{"compound": "TaNi", "space_group": "R-3m", "method": "DFT-r2SCAN", "remark": "the magnetic order is undecided", "net spin moment [Bohr magnetons per atom]": 0.13}
{"compound": "Hf16AgC12S8", "space_group": "P-3m1", "method": "DFT-r2SCAN", "mean atomic volume [Å³ per atom]": 15.5}
{"compound": "FeOsAl4", "space_group": "I4_1/amd", "method": "DFT-HSE06", "computed bandgap [eV]": 1.23}
{"compound": "Zn16ReP7N24", "space_group": "Pm", "method": "r2SCANh", "computed band gap with SOC [eV]": 1.61, "volumetric mass density [g/cc]": 5.82, "energy relative to the most stable decomposition products [meV per atom]": 25}
{"compound": "Ca2NF", "space_group": "Pmmn", "method": "DFT-HSE06", "formation enthalpy [eV/atom]": -2.05}
{"compound": "ordered Hf0.5Zr0.5O2", "space_group": "P2_12_12_1", "method": "DFT-r2SCAN", "shear modulus μ [GPa]": 101, "Young's modulus [GPa]": 262}
{"compound": "Mg5InSb4", "space_group": "P-3m1", "method": "DFT-r2SCAN", "mean atomic volume [Å³ per atom]": 27.0}
{"compound": "TlRh2O4", "space_group": "Fd-3m", "method": "DFT-r2SCAN", "shear modulus μ [GPa]": 34, "Young's modulus [GPa]": 95}